First-principles data

Within HSE06, CdSnAs2 [Amm2] is found to have a calculated band gap of 0.00 eV. Experimentally, CdSnAs2 (chalcopyrite, I-42d) has a band gap of 0.26 eV (0 K).
monoclinic C2H4N4 [No. 14] was studied in rVV10, where its electron band mass equals 0.91 m0.